We ran rev-vdW-DF2 on the reaction Si(CH3)3(N(C(CH3)(NCH(CH3)2))(CH(CH3)2))* → iPr-amd* + Si(CH3)3* on Cu(111) (iPr-amd: N,N'-diisopropylacetamidinate) (remark: the surface itself rearranges) and found that its length of the breaking N-Si bond in the transition state is 2.47 angstrom, its transition-state imaginary-mode wavenumber with immobile slab atoms, sign dropped is 166 cm-1, its Bader charge on the adsorbate in the transition state (net) is -0.20 e and its ZPE(TS) − ZPE(reactant state) is -0.01 eV.
We ran r²SCAN on layered hexagonal (held flat) Al0.75Sc0.25N with Zn on 8.33% of the cation sites and O on 8.33% of the anion sites (stress-free, one quasi-random Al32Sc12Zn4N44O4 cell) (remark: not checked against measurements) and found that its a is 3.403 angstrom and its c-axis length is 4.298 angstrom.
We ran r2SCAN ΔSCF on Si on N's site next to a vacancy of N in β-Si3N4 (space group P63/m) (charge +2, on the N site with 3 Si at 1.73 to 1.74 Å and the N site with 3 Si at 1.73 Å, atom: Si with 4 N at 1.68 to 1.94 Å, 2.6 Å from the defect) (remark: such values missed their lab check; the frozen core may make Si's shifts 10 to 20% too large) and found that its EB(Si 2p) − EB(Si 2p, perfect crystal) is 1.31 eV, its initial-state term of ΔEB(Si 2p) (defective minus perfect crystal) is 1.40 eV and its final-state relaxation contribution to the Si 2p BE shift from the perfect-lattice value is -0.09 eV.
We ran scalar-relativistic r2SCAN on an isolated pair of neutral Be and Ge atoms (lowest electronic state found, spin-unrestricted) and found that its ⟨S²⟩(R = 0.8 Å) is 0.00, its ⟨S²⟩(R = 0.9 Å) is 0.00, its ⟨S²⟩(R = 1 Å) is 0.00, its ⟨S²⟩(R = 1.1 Å) is 2.01, its ⟨S²⟩(R = 1.2 Å) is 2.01 and its ⟨S²⟩(R = 1.3 Å) is 2.01.
We ran HSE on Ge incorporated on the Al sublattice (GeAl) in alpha-Al2O3 (charge -2, spin 1/2, about C3 symmetry, nucleus: Ge with 3 O at 2.05 Å, part of the defect and with the most spin) (remark: this charge is never the stable one; the isotropic part lacks core polarization) and found that its a_iso(⁷³Ge) is 35.0 MHz and its anisotropic ⁷³Ge hyperfine coupling constant b (A∥ = a + 2b) is -43.7 MHz.
We ran TASK on r2SCAN geometries on P-doped 3C-SiC (F-43m) with 3.7% of the C sites substituted (1.8×10²¹ cm⁻³) (periodic array of neutral dopants, at the undoped r2SCAN lattice, no spin-orbit coupling) (remark: not checked against measurements) and found that its host-core-aligned shift of the valence band maximum (VBM) with doping is 0.009 eV, its band-unfolding weight of the VBM state is 96 %, its P share of the VB edge is 6.9 %, its ΔEC on doping (host-core aligned) is -0.177 eV, its spectral weight retained by the conduction band edge is 98 % and its P share of the CB edge is 3.9 %.
We ran HSE on F on O's site in amorphous In-Ga-Zn oxide (In:Ga:Zn = 2:1:1) (at an O site originally bonded to Ga at 1.79 Å, Zn at 1.93 Å, In at 2.08 Å) (remark: a learned potential made the glass; not checked against measurements; one site in one model) and found that its (1−/1+) charge transition level below the CBM is -1.30 eV.
We ran ωB97X-D3(BJ) on gaseous SnCl4(thf)⁺ (doublet, in loosely held pieces, cation of: tetrachloro(tetrahydrofuran)tin) and found that its zero-point energy EZP is 3.274 eV.